First-principles data

NiAs-type RhTe, dilute limit of Ba doping
functional: r2SCAN
remark: it replaces Te
heat of solution at saturation: 2.93 eV
change of volume: 12.4 Å³ per solute atom

Cs3Bi2Br9 (P-3m1, No. 164), (10-10) face, top layer CsBr, then 2 Br, from the bulk band edges
functional: HSE06
electron affinity: 3.11 eV